According to PBE+D3(BJ), a (11-20)-oriented MgO3Zn2 surface in P3m1 (6.5 Å thin film) has an electron affinity of 3.90 eV.

At the DFT (LDA) level, a nanosheet of BiSbTe3 in R3m (2-layer slab) (remark: doubtful) shows an electron affinity of 4.71 eV.

At the HSE06@PBE level, a nanosheet of Bi6SSb2Se11 shows an electron affinity of 4.77 eV.

At the HSE03 level, a nanosheet of Bi2GeSe2Te2 in R3m (1-layer-thick film) (remark: doubtful) shows an electron affinity of 5.51 eV.

According to rev-vdW-DF2, a nanosheet of BiGeSbTe4 in R3m (2-layer slab) (remark: doubtful) has an electron affinity of 4.44 eV.

According to AM05, the (11-20) surface of Ti2Pt2GeSi in R3m (8.3 Å film) has an electron affinity of 3.76 eV.

At the HSE06@PBE level, a (001)-oriented Na2S surface in Pnma (16.6 Å thin film) shows an electron affinity of 1.78 eV.

According to DFT-r2SCAN, a sheet of CrSBr has an electron affinity of 5.58 eV.

At the DFT-HSE06 level, a nanosheet of S3Sb2 in R-3m (2-layer slab) shows an electron affinity of 5.01 eV.

According to WC, the (100) surface of GaPO4 in I-4 (4.9 Å film) has an electron affinity of 5.12 eV.

At the HSE06@PBE level, the (001) surface of galena (PbS) (11.8 Å thin film) shows an electron affinity of 3.02 eV. Measurements on PbS (Fm-3m) find an electron affinity of 4.6 eV (300 K).

According to r2SCAN+D4, a nanosheet of BiSb3SeTe5 has an electron affinity of 4.21 eV.

According to PBE+D3(BJ), a nanosheet of 4H-Se2Sn (1-layer-thick film) has an electron affinity of 5.20 eV. Measurements on Se2Sn (P-3m1) find an electron affinity of 5.18 eV (n-type).

According to PBEsol+U, a (010)-oriented film of Cd2O4Sn (thickness ≈ 10 Å, Zn substituted for the outermost Cd) has an electron affinity of 5.68 eV.

At the HSE06@PBE level, the (110) surface of GeSi3 in Cmcm (6.3 Å film, hydrogen-capped) shows an electron affinity of 3.13 eV.

According to DFT-HSE06, the Zn_Ga defect in a sheet of GaInSSe (1/9 substitution) (remark: doubtful) has an electron affinity of 5.53 eV.

At the DFT-r2SCAN level, the (0001) surface of α-quartz GeO2 in P3121 (13.4 Å film) shows an electron affinity of 4.97 eV.

At the DFT-PBEsol level, the (100) surface of Pb2SSe in P4/nmm (4.3 Å film) shows an electron affinity of 3.24 eV.

According to DFT (LDA), a (110)-oriented S4SnTi surface in Imma (5.1 Å thin film) has an electron affinity of 5.43 eV.

According to HSE06@PBE, a (010)-oriented GeSSnTe surface in Cm (6.3 Å thin film) has an electron affinity of 4.00 eV.

According to DFT-PBE, Cu substituting for Zn in a sheet of MgZnCl4 (16.7% Cu) has an electron affinity of 6.80 eV.

According to HSE03, a nanosheet of MoS2Se3TeW2 (remark: doubtful) has an electron affinity of 3.69 eV.

At the DFT-PBEsol level, a (010)-oriented Al2As5BIn2 surface in Cm (6.0 Å thin film) shows an electron affinity of 4.83 eV.

According to PBEsol+D3(BJ), the (100) surface of stishovite (O2Si) in P4_2/mnm (10.5 Å thin film) has an electron affinity of 3.90 eV. As measured, O2Si (amorphous) has an electron affinity of 0.9 eV (300 K, approximate).

According to WC, the (11-20) surface of HgZrS3 in R-3c (13.2 Å film) has an electron affinity of 5.17 eV.

According to optB88-vdW, a sheet of HfSSe in C2/m (1 layer) (remark: doubtful: the k-points may have missed a band edge, or a crossing of bands) has an electron affinity of 5.22 eV.

At the HSE06@PBE level, a nanosheet of MoSeTe in R3m (3-layer slab) (remark: doubtful) shows an electron affinity of 5.02 eV.

According to RPBE, a (110)-oriented ZB AsIn surface (6.6 Å thin film) has an electron affinity of 4.21 eV. As measured, the (110) surface of AsIn (F-43m) has an electron affinity of 4.9 eV (single crystal, (110) face, photoelectric threshold minus gap).

According to DFT-PBEsol, a (100)-oriented ordered Hf0.5Zr0.5O2 surface in Pmmn (7.1 Å thin film) has an electron affinity of 2.31 eV.

According to revPBE, a (11-20)-oriented GeLi2O6W surface in R-3 (10.1 Å thin film) has an electron affinity of 4.26 eV.

At the r2SCAN+D3(BJ)-ATM level, the (11-20) surface of In4AlN2Sb3 in R3m (6.2 Å film) shows an electron affinity of 4.61 eV.

At the DFT-r2SCAN level, a (110)-oriented ordered Sn0.25Si0.25Ge0.5 surface in I-42d (8.4-Å-thick slab passivated with hydrogen) shows an electron affinity of 3.27 eV.